Simulation summary

1. pristine Ru(0001), reaction Ru(tmm)(CO)3 → Ru(tmm)(CO)2* + CO* (Ru(tmm)(CO)3 = tricarbonyl(trimethylenemethane)ruthenium) at a full inhibitor layer of acetone (bound by acetone → C3H5O* + ½ H2; 4.4 per nm²), 1.57 nm² of surface per supercell: r²SCAN+rVV10 (remark: the inhibitors move aside, over an unknown barrier) Bader partial charge on the reacting C atom in the transition-state structure 0.54 e
2. pristine W(110), reaction Ru(tmm)(CO)3 → C7H5O3Ru* + H* (by C-H scission; Ru(tmm)(CO)3 = tricarbonyl(trimethylenemethane)ruthenium) at a full inhibitor layer of aniline (bound by aniline → C6H6N* + ½ H2; 2.7 per nm²), less one molecule per cell,, 1.48 nm² of surface per supercell: r²SCAN+rVV10 Bader partial charge on the reacting C atom in the transition-state structure -0.62 e, Bader partial charge on the reacting H atom in the transition-state structure -0.23 e